Calculated properties

amorphous Ga-Zn oxide (Ga:Zn = 1:5), O atom (bonded to 1 Ga and 3 Zn; to 1 Ga and 2 Zn without the defect; 3.61 Å from the defect) at interstitial H (charge -1; as a hydroxyl; nearest metals Zn at 2.4 Å, Zn at 2.5 Å, Zn at 2.5 Å, Zn at 2.6 Å and Ga at 2.8 Å) by HSE06 on r²SCAN geometries (remark: such values missed their lab check; a learned potential made the glass; metals trap two of the electrons, and in HSE06 such forms are almost never as stable as charge +1; includes a lasting rearrangement of the glass; the sign means little, as η is near 1) → ¹⁷O C_Q 3.16 MHz
a-InZnO (In:Zn = 5:1), O atom (bonded to 2 In and 1 Zn at 1.93 to 2.14 Å), defect-free, melt-quenched sample 3 by HSE06 on r²SCAN geometries (remark: such values missed their lab check; a learned potential made the glass) → ¹⁷O C_Q 4.77 MHz
a-InZnO (In:Zn = 1:5), O atom (bonded to 4 Zn at 1.94 to 2.03 Å) (the lower in coupling of 2 such), defect-free, melt-quenched sample 5 by r²SCAN (remark: such values missed their lab check; a learned potential made the glass) → ¹⁷O C_Q -1.78 MHz, quadrupolar asymmetry parameter η<sub>Q</sub> 0.43
a-GaZnO (Ga:Zn = 1:1), O atom (bonded to 3 Zn; 3.25 Å from the defect) at an O vacancy holding one H (charge -1; as H on metal; the missing O was bonded to 1 Ga and 2 Zn; nearest metals Ga at 1.7 Å, Zn at 2.0 Å, Zn at 2.3 Å, Zn at 2.8 Å and Ga at 3.6 Å) by LAK on r²SCAN geometries (remark: such values missed their lab check; a learned potential made the glass; it may ionize in a larger cell; metals trap two of the electrons) → ¹⁷O C_Q 4.77 MHz
a-GaZnO (Ga:Zn = 1:2), O atom (bonded to 1 Ga and 2 Zn; 3.56 Å from the defect) at an O vacancy holding two H (charge +2; as one H on metal and a hydroxyl; the missing O was bonded to 1 Ga and 3 Zn; nearest metals Zn at 1.7 Å, Zn at 2.0 Å, Zn at 2.9 Å, Ga at 3.0 Å and Zn at 3.1 Å) by HSE06 on r²SCAN geometries (remark: such values missed their lab check; a learned potential made the glass; includes a lasting rearrangement of the glass) → ¹⁷O C_Q 3.86 MHz
amorphous In-Ga-Zn oxide (In:Ga:Zn = 1:4:1), O atom (bonded to 1 In, 1 Ga and 1 Zn at 1.84 to 2.08 Å), defect-free, quenched sample 3 by HSE06 on r²SCAN geometries (remark: such values missed their lab check; a learned potential made the glass) → ¹⁷O C_Q 4.84 MHz
a-GaZnO (Ga:Zn = 2:1), O atom (bonded to 2 Ga and 1 Zn; 2.59 Å from the defect) at interstitial H (charge -1; as H on metal; nearest metals Ga at 1.6 Å, Ga at 2.5 Å, Ga at 2.9 Å, Ga at 3.0 Å and Ga at 3.2 Å) by r²SCAN (remark: such values missed their lab check; a learned potential made the glass; usually not the lowest form at this charge) → ¹⁷O C_Q 4.89 MHz, quadrupolar asymmetry parameter η<sub>Q</sub> 0.46
amorphous In-Ga-Zn oxide (In:Ga:Zn = 3:1:1), O atom (bonded to 1 In, 2 Ga and 1 Zn at 1.86 to 2.50 Å), defect-free, quenched sample 8 by r²SCAN (remark: such values missed their lab check; a learned potential made the glass) → ¹⁷O C_Q 2.74 MHz, quadrupolar asymmetry parameter η<sub>Q</sub> 0.69
amorphous In-Zn oxide (In:Zn = 1:3), O atom (bonded to 1 In and 3 Zn at 1.95 to 2.48 Å), defect-free, quenched sample 7 by r²SCAN (remark: such values missed their lab check; a learned potential made the glass) → ¹⁷O C_Q 4.27 MHz, quadrupolar asymmetry parameter η<sub>Q</sub> 0.53
amorphous multicomponent oxide with In, Ga and Zn cations in a mole ratio of 1:2:1, O atom (bonded to 2 Ga and 1 Zn; 2.91 Å from the defect) at an O vacancy holding one H (charge -1; as H on metal; the missing O was bonded to 1 In and 2 Zn; nearest metals Zn at 1.7 Å, Zn at 1.9 Å, In at 2.3 Å, Ga at 3.3 Å and Ga at 3.7 Å) by r²SCAN (remark: such values missed their lab check; a learned potential made the glass; metals trap two of the electrons, and in HSE06 such forms are almost never as stable as charge +1) → ¹⁷O C_Q 5.91 MHz, quadrupolar asymmetry parameter η<sub>Q</sub> 0.24
amorphous multicomponent oxide with In, Ga and Zn cations in a mole ratio of 1:3:6, O atom (neighbours Zn at 1.90 Å (which has 3 O), Zn at 1.97 Å (4 O), Zn at 2.02 Å (4 O), Zn at 2.05 Å (4 O); 2.74 Å from the defect) at an O vacancy (charge +2; the missing O was bonded to 1 Ga and 3 Zn; nearest metals Zn at 2.3 Å, Zn at 2.5 Å, Zn at 2.6 Å, Ga at 2.8 Å and Zn at 3.2 Å) by HSE06 on r²SCAN geometries (remark: such values missed their lab check; a learned potential made the glass; includes a lasting rearrangement of the glass) → ¹⁷O C_Q 3.76 MHz, quadrupolar asymmetry parameter η<sub>Q</sub> 0.22
a-InGaZnO<sub>4</sub> (cooling rate 3 K/ps), O atom (bonded to 2 In and 1 Ga; to 2 In and 2 Ga without the defect; 2.98 Å from the defect) at an O vacancy holding one H (charge +1; as H on metal; the missing O was bonded to 1 In, 1 Ga and 1 Zn; nearest metals Ga at 1.9 Å, Zn at 1.9 Å, In at 2.2 Å, Ga at 3.5 Å and Ga at 3.5 Å) by r²SCAN (remark: such values missed their lab check; a learned potential made the glass) → ¹⁷O C_Q 4.01 MHz, quadrupolar asymmetry parameter η<sub>Q</sub> 0.34